Simulation summary

TiN (titanium mononitride), under biaxial strain of +3% in the (001) plane, other dimensions fixed by GFN1-xTB (tight binding) => energy relative to the unstrained cell 28.40 meV/atom, mean in-plane stress, positive in tension 13.62 GPa
Mo₂S₃Se (No. 156), -3% uniaxial strain parallel to [1-100] by rev-vdW-DF2 => energy relative to the unstrained cell 10.78 meV/atom, uniaxial stress, positive in tension -6.269 GPa
W₃MoSi₈ (No. 10), -1.2% isotropic strain within the (010) plane by MACE-MPA-0 (machine-learned potential) => energy relative to the unstrained cell 8.725 meV/atom, mean in-plane stress, positive in tension -8.820 GPa
Zn₂AsBr (No. 160), +2.25% uniaxial strain parallel to [11-20] by r²SCAN => energy relative to the unstrained cell 2.450 meV/atom, uniaxial stress, positive in tension 1.381 GPa